DFT results

When tetragonal Ba2La3Al2O9 [I4/mmm] is calculated with r²SCAN, the magnetic moment is 0.00 Bohr magnetons per atom.
When rhombohedral Al2Ti3Se8Br2 [R-3m] is calculated with r2SCAN+rVV10, the ρ is 3.80 g/cm3, the signed distance to the hull of all other phases (positive above) is 132 meV atom⁻¹ and the cohesive energy is 4.22 eV atom⁻¹.
We ran r²SCAN on tetragonal Cs6Ta3Ni3Zn4As10 [P-4m2] and found that its heat of formation is -0.53 eV atom⁻¹.
When IrSbTe [P213] is calculated with r2SCAN+rVV10, the heat of formation is -0.49 eV atom⁻¹.
We ran r²SCAN on rhombohedral ScTi3C4 [R-3m] and found that its cell volume per atom is 10.7 Å³/atom.
We ran HSEsol on triclinic RbAs3O6 [P-1] and found that its theoretical electronic band gap is 5.04 eV.
When Cs5LiY6Se12 [P321] is calculated with r2SCAN+rVV10, the magnetic moment is 0.00 Bohr magnetons per atom.
When monoclinic Fe3Al2Si3O12 [Cc] is calculated with r2SCAN+U (remark: the magnetic order is undecided), the maximum on-site magnetic moment is 3.56 μB, the magnetization is 0.00 T and the energy change from FM to the most stable non-FM ordering is -2 meV per magnetic atom.